Calculations on titanium disulphide (space group Pa-3, No. 205) with PET-OMat-S (machine-learned potential) (remark: doubtful: it includes the strain energy of another functional's geometry) yield a heat of formation of -0.96 eV/atom. When TiS2 (hexagonal, P-3m1) is measured, the formation enthalpy is -407.1 kJ/mol (298 K).
Calculations on AgLiCdSiS4 (space group I-4, No. 82) with DFT-PBEsol yield an average volume per atom of 20.8 A^3/atom.
With MACE-MPA-0 (machine-learned potential), we obtain for MoIrSi (space group P-62m, No. 189) an elastic stiffness coefficient c44 of 134.6 GPa, a Voigt-Reuss-Hill Poisson ratio ν_VRH of 0.347, a polycrystalline longitudinal elastic wave velocity v_l of 5.761 km/s, a transverse acoustic velocity v_T in polycrystalline form of 2.788 km/s and a Θ_D (elastic) of 386.9 K.
With MACE-MPA-0 (machine-learned potential), we obtain for Ir2PtAl3 (space group Cmmm, No. 65) (remark: without LO-TO splitting) a highest phonon wavenumber at q = 0 (without LO–TO splitting) of 315 1/cm.
With revTPSS, we obtain for Sr3Y2MoO9 (space group P-3m1) (on the lattice of Ba3Y2MoO9) an orientationally averaged effective hole mass (harmonic average) of 1.339 mₑ.
With DFT (r2SCAN), we obtain for Ga2AlP3 (space group Cm, No. 8) (+1% biaxial strain in the (010) plane) an electron band mass of 0.29 mₑ.
With hybrid DFT (HSE06), we obtain for tetragonal barium metatitanate (+2.4% uniaxial strain along [110]) a calculated minimum direct energy gap of 3.301 eV. In the lab, unstrained BaTiO3 (P4mm) shows a smallest direct gap of 3.05 eV (298 K, optical absorption).
Calculations on La3Au2 (space group I4/mmm, No. 139) with MS1 yield a heat of formation of -0.69 eV/atom.
Calculations on Rb2CoF4 (space group I4/mmm, No. 139) (-2% uniaxial strain along [110]) with DFT (r2SCAN) (remark: doubtful) yield an E_strain of 1.651 meV atom⁻¹.
Calculations on Cs2CaZn2S4 (space group C2/m, No. 12) with r²SCAN+SOC yield an electron band mass of 0.32 mₑ.
With DFT (r2SCAN), we obtain for Pb3Sn3S4Se2 (space group P3m1) (-3% uniaxial strain along [11-20], other dimensions held) an E_strain of 6.543 meV atom⁻¹ and a uniaxial stress (+ tensile, − compressive) of -2.777 GPa.
With DFT-PBEsol, we obtain for MnWP2 (space group P6_3/mmc, No. 194) (remark: without LO-TO splitting) a highest phonon wavenumber at q = 0 (without LO–TO splitting) of 420 1/cm.
Calculations on FePSe (space group Immm, No. 71) with DFT-PBEsol yield a density ρ of 6.525 g/cm³, an average nearest-neighbour interatomic distance of 2.392 angstrom, an a of 3.235 angstrom, a lattice parameter b of 4.805 angstrom, a cell parameter along the c axis of 10.86 angstrom and a mean distance d_avg of the 9 nearest atoms from the Fe site of 2.458 angstrom. As measured, FePSe (arsenopyrite type, P21/c) has a density of 6.2 g/cm³ (298 K, X-ray density).
Calculations on FeRu4In5 (space group P4/mmm, No. 123) (at 10 GPa) with DFT (r2SCAN) yield a density of states N(E) averaged over approximately E_F ± 0.2 eV of 0.839 states/eV per atom, a degree of spin polarisation around E_F of -25.98 % and a largest local spin magnetic moment μ_spin of 2.395 μB.
Calculations on C18H10Cl2P2 (space group P2_1/c, No. 14) with vdW-DF3-opt2 (remark: doubtful: it includes the strain energy of another functional's geometry) yield a heat of formation of 0.03 eV/atom.
With HISS, we obtain for Mn2CoS2O4 (space group Cm, No. 8) (-1.6% uniaxial strain along [010]) (remark: doubtful: the k-mesh, or the interpolation on it, may be too coarse) a net magnetic moment μ of 0.70 μB per atom.
With DFT (r2SCAN), we obtain for Y2Mn3CoGa4 (space group P-4m2, No. 115) (on the lattice of Y2Mn3CoSi4) a net magnetic moment μ of 0.86 μB per atom.
Calculations on HgBrI (space group Cmc2_1, No. 36) (at 1 GPa) with SG4 yield a photon energy at which the absorption coefficient reaches 10 μm⁻¹ of 2.723 eV, a spectral reflectance at 589 nm of 21.43 %, a refractive index at 589 nm of 2.724, an Im(ñ) at 589 nm of 0.019, a refractive index at 193 nm of 1.635 and an Im(ñ) at 193 nm of 1.789.
Calculations on C4H21NO6 (space group P2_1/m, No. 11) with rVV10 (remark: doubtful: the cell isn't fully relaxed) yield an orientationally averaged effective hole mass (harmonic average) of 4.607 mₑ.
With DFT-PBEsol, we obtain for AgPd2Zn (space group Fm-3m) (started as Fm-3m) a bulk elastic modulus of 161 GPa.
With SevenNet-0 (machine-learned potential), we obtain for PdV2AsTe (space group P2_1/m, No. 11) a heat of formation of -0.38 eV/atom.
With DFT (r2SCAN), we obtain for GaSc2N3 (space group Cmcm) (-3% biaxial strain in the (100) plane) an average volume per atom of 12.3 A^3/atom.
Calculations on KYHfTiO6 (space group F-43m, No. 216) (on the lattice of KLaHfTiO6) with DFT-PBEsol (remark: doubtful) yield an orientationally averaged effective hole mass (harmonic average) of 1.216 mₑ.
With MACE-MPA-0 (machine-learned potential), we obtain for BaLi2Al (space group Cmcm, No. 63) (remark: without LO-TO splitting) a highest phonon wavenumber at q = 0 (without LO–TO splitting) of 333 1/cm.
With MACE-MPA-0 (machine-learned potential), we obtain for YbCuIn5 (space group P4/mmm, No. 123) an elastic stiffness coefficient c44 of 18.57 GPa, a Voigt-Reuss-Hill Poisson ratio ν_VRH of 0.316, a polycrystalline longitudinal elastic wave velocity v_l of 3.025 km/s, a transverse acoustic velocity v_T in polycrystalline form of 1.569 km/s and a Θ_D (elastic) of 181.4 K.
With DFT (LDA), we obtain for KLuTe2 (space group R-3m, No. 166) a calculated minimum direct energy gap of 2.047 eV.
With DFT-PBEsol, we obtain for Ca2Ag8BiSb (space group P-4m2, No. 115) an average volume per atom of 20.5 A^3/atom.
With r²SCANh, we obtain for Ag3TiF7 (space group R3m, No. 160) a photon energy at which the absorption coefficient reaches 10 μm⁻¹ of 3.657 eV, a spectral reflectance at 589 nm of 9.000 %, a refractive index at 589 nm of 1.857, an Im(ñ) at 589 nm of 0.000, a refractive index at 193 nm of 1.755 and an Im(ñ) at 193 nm of 0.391.
Calculations on Ag2AuSn (space group P4/mmm, No. 123) with DFT-PBEsol yield an average volume per atom of 18.3 A^3/atom.
With BEEF-vdW, we obtain for C10H8BI2N2 (space group P-1) an average volume per atom of 14.5 A^3/atom.
Calculations on Sc4In3N7 (space group I4/mmm, No. 139) with PET-MAD-S 1.6 (machine-learned potential) yield an average volume per atom of 11.9 A^3/atom.
Calculations on Pb3Be4S3Te4 (space group R3m, No. 160) (on the lattice of Hg3Be4S3Te4) with DFT (r2SCAN) yield an average nearest-neighbour interatomic distance of 2.393 angstrom and a mean first-shell distance ⟨R⟩ for the Pb site of 2.813 angstrom.